Computed values

According to HSE06+D3(BJ), AlGaSnI6 [R3] (+1% uniaxial strain along [1-100]) (remark: without LO-TO splitting) has a top zone-centre optical mode of 385 cm⁻¹.

According to r²SCAN, ordered Ba0.5Ca0.5HOAt [Cm] (remark: without LO-TO splitting) has a top zone-centre optical mode of 3761 cm⁻¹.

According to HSE06+D3(BJ), Al1 In1 Se3 [C2/m] (pressure: 6 GPa) (remark: without LO-TO splitting) has a top zone-centre optical mode of 431 cm⁻¹.

According to PBEsol, MnFe2Si [Fm-3m] (+1.2% shear strain between [110] and [001]) (remark: without LO-TO splitting) has a top zone-centre optical mode of 360 cm⁻¹.

According to PET-OMAD-S+D3(BJ) (machine-learned potential), Al1 P1 S2 Se2 [C2] (remark: doubtful: it relaxed to a cell whose proportions differ from the given one's by over 8%; without LO-TO splitting) has a top zone-centre optical mode of 526 cm⁻¹.

According to HSE12s, Au1 Ti3 [P4/mmm] (+2% (001) biaxial strain) (remark: without LO-TO splitting) has a top zone-centre optical mode of 269 cm⁻¹.

According to PBEsol, ordered Cd0.5Hg0.25Zn0.25Te [R3m] (remark: without LO-TO splitting) has a top zone-centre optical mode of 180 cm⁻¹.

According to PBEsol, Ba2Zn3Al [Cm] (remark: without LO-TO splitting) has a top zone-centre optical mode of 243 cm⁻¹.

At the PET-OMat-S (machine-learned potential) level, Au2 Ti5 V1 [P-4m2] (remark: without LO-TO splitting) shows a top zone-centre optical mode of 317 cm⁻¹.

At the r2SCAN+D3(BJ) level, Pt2 S1 Se5 Zr1 [P3m1] (under uniaxial strain of +2.25% in the [0001] direction) (remark: without LO-TO splitting) shows a top zone-centre optical mode of 317 cm⁻¹.

At the r²SCAN level, InGaB2N4 [Amm2] (remark: without LO-TO splitting) shows a top zone-centre optical mode of 944 cm⁻¹.

According to SevenNet-0 (machine-learned potential), Pd2 Pt1 [P-3m1] (remark: without LO-TO splitting) has a top zone-centre optical mode of 152 cm⁻¹.